[HSE06] NiCuS2 (P-4m2) (remark: doubtful: it includes the strain energy of another functional's geometry): formation energy = 0.0 eV per atom
[r2SCAN] ScInW₂O₈ (P3̄m1) (remark: doubtful): hole mass (harmonic mean over directions) = 3.977 m_e
[rMS-RPBEl] Al₂O₃ (aluminum oxide) (R3m), ε_biax = +2.4% in the (101̄0) plane, all other strains zero: energy relative to the unstrained cell = 14.21 meV/atom, mean in-plane stress, positive in tension = 10.14 GPa
[rVV10] Sn₃WS₆Se₂ (P3m1): formation energy = -0.4 eV per atom
[MACE-MPA-0 (machine-learned potential)] BaSrCa₂P₂O (I4mm), +1% strain along the [001] axis, no transverse cell relaxation (remark: without LO-TO splitting): highest zone-center phonon frequency = 378 cm⁻¹
[vdW-DF3-opt1] WMoS₃Se (P3m1): volume = 18 Å³ per atom
[CHGNet 0.3.0 (machine-learned potential)] TaMo4 (I4/m), +2.4% biaxial strain in the (001) plane: volume = 17 Å³ per atom
[PBEsol] CaRu₂SiGe (I4mm): elastic constant C33 = 166.8 GPa, elastic constant C44 = 56.78 GPa, Drude plasma energy (mean over directions) = 2.908 eV, Drude plasma energy (in the basal plane) = 3.281 eV, Drude plasma energy (along c) = 1.958 eV, resistivity times mean free path, ρλ (mean over directions) = 23.96 10⁻¹⁶ Ω m²
[r2SCAN+D3(BJ)-ATM] rhombohedral perovskite potassium niobium oxide, sheared by +3% between the [112̄0] and [11̄00] axes: static dielectric constant = 45 [experimental value: unstrained KNbO3 (perovskite, Amm2): static permittivity 700 (298 K)]
[HSE06] La₄Al₃PtGe₄ (C2): volume = 23 Å³ per atom
[r2SCAN] CdHgSTe (R3m): formation energy = -0.4 eV per atom
[HSE06] BaZnO₂ (barium zincate) (Cmcm), ε_biax = +3% in the (010) plane, all other strains zero: calculated band gap = 3.6 eV